Computed values

compound & case & functional & remark & result \\
\hline
Sb substituting for Si at the coincidence interface of B20 CoSi(001) with Ti-terminated TiN(111) & one solute atom per 1.15 nm², matched at 6:15 surface cells, rotated by 0°, TiN strained by 1.5% and -2.4% & r2SCAN & not checked against measurements; an idealized interface, with no sites tried inside the TiN; the host has moments that may be an artifact; the interface was relaxed in a higher electronic state; the conductor would break within itself first & E$_{seg}$,FS (substitutional site in bulk CoSi, solute on the CoSi fracture surface, negative if favourable) -3.09 eV \\
S substituting for Co at the coincidence interface of B20 CoSi(001) with Ru(0001) & 1 solute per 0.96 nm², 5:15 surface unit cell match, twist angle 11.6°, Ru strain 2.5% and -1.4% & r2SCAN & not checked against measurements; an idealized interface, with no sites tried inside the Ru; the host has moments that may be an artifact; the interface was relaxed in a higher electronic state; the conductor would break within itself first & E$_{seg}$,FS (substitutional site in bulk CoSi, solute on the CoSi fracture surface, negative if favourable) -5.51 eV \\
Cl replacing Si at the commensurate interface of B20 CoSi(001) with O-terminated α-quartz SiO$_2$(0001) & area per solute 1.54 nm², supercell with 8:7 surface cells, rotation angle 0°, in-plane strains in SiO$_2$ of 2.9% and 1.8% & r2SCAN & not checked against measurements; an idealized interface, with no sites tried inside the SiO2; the partner has distorted; the host has moments that may be an artifact; the interface was relaxed in a higher electronic state; a lower, rearranged form isn't counted; the conductor would break within itself first; the fracture surfaces are metastable; the bare oxygen-rich face may have a lower form & E$_{seg}$,FS (substitutional site in bulk CoSi, solute on the CoSi fracture surface, negative if favourable) -6.80 eV \\
Co substituting for Si at the coincidence interface of B20 CoSi(001) with bcc Ta(110) & antisite density one per 1.15 nm², 6:15 coincidence cell, 1° rotation, Ta strained by 2.7% and -3.2% & r2SCAN & not checked against measurements; an idealized interface, with no sites tried inside the Ta; a lower structure may exist; the host has moments that may be an artifact; the interface was relaxed in a higher electronic state; the conductor would break within itself first & E$_{seg}$^FS, antisite from bulk CoSi to the CoSi fracture surface (negative = binding) -0.40 eV \\
Co substituting for Si at the coincidence interface of B20 CoSi(001) with Ta-terminated WC-type TaN(0001) & 8:21 surface-cell coincidence at 0° rotation, TaN strained by -0.5% and -1.5%, one antisite atom per 1.54 nm² & r2SCAN & not checked against measurements; an idealized interface, with no sites tried inside the TaN; the host has moments that may be an artifact; the interface was relaxed in a higher electronic state; the conductor would break within itself first & E$_{seg}$^FS, antisite from bulk CoSi to the CoSi fracture surface (negative = binding) -0.49 eV \\